First-principles data

Crystal & Space group & Theory & Remark & Formation energy from the elements [eV per atom] \\
\hline
Ga3SiCN3 & Pm & PET-OMat-S (machine-learned potential) & - & -0.48 \\
RuPt2CuAl2 & P-4m2 & optB86b-vdW & - & -0.22 \\
YMoN3 & P2_1/m & revTPSS & doubtful: it includes the strain energy of another functional's geometry & -0.86 \\
In8PAs6Sb & R3m & DFT (LDA) & doubtful: it includes the strain energy of another functional's geometry & -0.17 \\
Cd2ZrN2 & P-3m1 & DFT-HSE06 & - & -0.56 \\
Al2SiTe & I-42d & MS2 & doubtful: it includes the strain energy of another functional's geometry & -0.21 \\
Sc3CoAl3SiGe & P-6 & SCAN & doubtful: it includes the strain energy of another functional's geometry & -0.78 \\
MgCdSSe & P4/mmm & DFT-PBEsol & - & -0.91 \\
SnCdSe2 & Pmmn & DFT-r2SCAN & doubtful: it includes the strain energy of another functional's geometry & -0.46 \\
Sr2AgGa3 & Pmm2 & DFT-r2SCAN & - & -0.48 \\
TiPd5 & Cmmm & MACE-MPA-0 (machine-learned potential) & - & -0.47 \\
DyHBr2 & P6_3/mmc & MACE-MPA-0 (machine-learned potential) & doubtful: it includes the strain energy of another functional's geometry & -1.68 \\